Computed values

* kesterite Ag2ZnSnTe4: PET-OMat-S (machine-learned potential) heat of formation -0.24 eV per atom